First-principles data

AgAl$_{3}$ in P2$_{1}$/m by EAM (force field) → volume 17 Å³ per atom
Hg$_{2}$Zn$_{4}$S$_{5}$Se in R3m by r²SCAN → volume 22 Å³ per atom
Cd$_{2}$Si$_{2}$PSbAs$_{2}$ in C2 by HISS+SOC → volume 24 Å³ per atom
TaMoSSe$_{3}$ in P3m1 by rVV10 → volume 21 Å³ per atom
La$_{6}$MoO$_{12}$ in R$\bar{3}$, 8 GPa by GGA-PBEsol → volume 15 Å³ per atom
TaSnSe$_{2}$ in P$\bar{6}$m2, uniaxially strained by -2.25% along [1$\bar{1}$00] by HSE → volume 23 Å³ per atom
ZrSn$_{2}$S$_{4}$Se$_{2}$ in Cm, +0.75% (010) biaxial strain by rVV10 → volume 25 Å³ per atom
Y$_{2}$ScInN$_{4}$ in P4/mmm by r²SCAN → volume 13 Å³ per atom
CuInSb in Fmmm by MACE-MPA-0 (machine-learned potential) → volume 21 Å³ per atom
CdB$_{2}$TiO$_{6}$ in R$\bar{3}$ by GGA-PBEsol → volume 10 Å³ per atom
NbWPd$_{2}$ in Pmmm by OFR2 → volume 15 Å³ per atom
MgAg2SiSe4 in I-42m by HSE → volume 25 Å³ per atom
AgAuIn$_{4}$ in P4/mmm by PET-OMat-S (machine-learned potential) → volume 25 Å³ per atom
Sc3S2 in R-3m by LDA → volume 18 Å³ per atom
ZrCuGaAl in Pmmm by GGA-PBEsol → volume 16 Å³ per atom
GaB$_{2}$P$_{2}$Sb in P3m1 by GGA-PBEsol → volume 16 Å³ per atom
TaTiC$_{2}$ in Pmmn by PET-OMAD-S (machine-learned potential) → volume 10 Å³ per atom
K2MgPbTe4 in #121 by GGA-PBEsol → volume 33 Å³ per atom
Ba$_{3}$Au$_{2}$Cu$_{2}$As$_{4}$ in P$\bar{3}$m1 by MACE-MPA-0 (machine-learned potential) → volume 26 Å³ per atom
Ba$_{6}$InGaO$_{10}$ in I$\bar{4}$2m by r²SCAN → volume 18 Å³ per atom
AgMn$_{2}$InTe$_{4}$ in I$\bar{4}$2m, +1.5% (001) biaxial strain by HSE → volume 34 Å³ per atom
Cu2HgSnTe3Se in Cm by optPBE-vdW → volume 30 Å³ per atom
Rb2BaPtO4 in I-4m2 by MACE-MPA-0 (machine-learned potential) → volume 20 Å³ per atom
Sc3PtGa2Al3 in P-62m by GGA-PBEsol → volume 17 Å³ per atom